## reaction Mo((CH3)3CN)2(N(CH3)2)2* → Mo(CH3C(CH2)(CH3)N)((CH3)3CN)(N(CH3)2)2* + H* on Mo(110) precovered with 1.1 (CH3)3CN per nm², 1.75 nm² of surface per periodic cell
harmonic transition-state theory on r2SCAN+rVV10//rev-vdW-DF2 results
remark: the same calculation in rev-vdW-DF2 missed its lab check on clean surfaces' barriers; an adsorbed state may be short-lived; may be too fast, as any rise to the separated fragments isn't counted
log10 of the forward rate constant in s⁻¹ at 200 °C: 5.1
log10 of the forward rate constant in s⁻¹ at 300 °C: 6.5
log10 of the forward rate constant in s⁻¹ at 400 °C: 7.4

## bond scission of adsorbed CH<sub>3</sub>C(C)CH<sub>3</sub> that gives CH<sub>3</sub>C(C)CH<sub>2</sub>* and H* on ruthenium (10-11)
harmonic transition-state theory on rev-vdW-DF2 results
remark: this method missed its lab check on barriers
log10 of the forward rate constant in s⁻¹ at 200 °C: 10.5
log10 of the forward rate constant in s⁻¹ at 300 °C: 10.8
log10 of the forward rate constant in s⁻¹ at 400 °C: 11.0
log10 of the reverse rate coefficient in s⁻¹ per surface site at 300 °C, for unit coverages of the reacting species: 5.9